First-principles data

Crystal & Space group & Case & Functional & Remark & Result \\
\hline
Zr2CN4 & #164 & - & HSE & - & computed smallest direct gap 3.392 eV \\
ordered Ta0.5Nb0.5Al2 & #216 & - & GGA-PBEsol & - & resistivity at 300 K 27.9 μΩ cm \\
Cs2AcLaSeS3 & #6 & - & MACE-MPA-0+D3(BJ) (machine-learned potential) & - & volume 33.5 Å³ per atom \\
ordered Mg0.5Hg0.25Zn0.25S & #156 & under 2 GPa pressure & r²SCAN & - & lattice constant a 3.952 Å; lattice constant c 13.01 Å; density 4.178 g/cm³; mean distance to the nearest neighbour 2.400 Å; shortest distance from Hg to its first shell of neighbours 2.511 Å; longest distance from Hg to its first shell of neighbours 2.517 Å \\
ZrSc2Pt3Pd3In3 & #44 & - & DFT-LDA & doubtful: it includes the strain energy of another functional's geometry & energy of formation -0.88 eV per atom \\
Mn5As & Cmmm & - & GGA-PBEsol & doubtful & energy of formation -0.10 eV per atom \\
Mg3Nd & Fm-3m & - & LDA+U & without LO-TO splitting & top optical phonon 214 cm⁻¹ \\
B3 MgSe & - & - & PET-OMAD-S (machine-learned potential) & without LO-TO splitting & top optical phonon 265 cm⁻¹ \\
Au2Ag2SnSb & #107 & - & HSE & - & energy of formation -0.04 eV per atom \\
CaCd2Sb2 & P-3m1 & at 4 GPa & r²SCAN & without LO-TO splitting & top optical phonon 186 cm⁻¹ \\
TlInTeS4 & I-4 & - & r²SCAN & - & mean electronic relative permittivity 7.957; long-wavelength refractive index (mean over directions) 2.821 \\
ordered GaP0.2As0.6Sb0.2 & #44 & - & optB86b-vdW & doubtful: the gap is so narrow that the bands may be inverted & mean electron mass 0.02 electron masses \\
ordered Cs0.5Rb0.5ZnBi & #99 & - & r²SCAN & without LO-TO splitting & top optical phonon 150 cm⁻¹ \\
SrLaKSSe2 & Cmcm & - & PET-OMAD-S (machine-learned potential) & - & energy of formation -1.61 eV per atom \\
ordered RbNa0.5Li0.5Te & #115 & - & DFT-LDA & doubtful: it includes the strain energy of another functional's geometry & energy of formation -1.05 eV per atom \\
TiPdAl & #194 & - & MACE-MPA-0 (machine-learned potential) & - & volume 15.4 Å³ per atom \\
Sr2Cu3Sn & #166 & - & GGA-PBEsol & - & bulk modulus 58 GPa \\
Sr2HfS4 & #55 & - & RS-DDH+SOC & - & computed band gap 2.73 eV \\
Sr2Zn2In2GaPb3 & C2 & - & r²SCAN+rVV10 & - & energy of formation -0.31 eV per atom \\
Ba2NiN2 & #69 & - & r²SCAN+rVV10 & - & net moment 0.00 μB per atom \\
CaLi & #221 & - & HSE12s+SOC & without LO-TO splitting & top optical phonon 255 cm⁻¹ \\
LiYAuAl & #216 & - & WC & doubtful: the gap is so narrow that the bands may be inverted & mean electron mass 0.53 electron masses \\
YMn2Ga2C & P4/mmm & - & GGA-PBEsol & - & volume 13.6 Å³ per atom \\
ordered AlSi0.25Ge0.75P & #8 & - & r²SCAN & - & energy of formation -0.42 eV per atom \\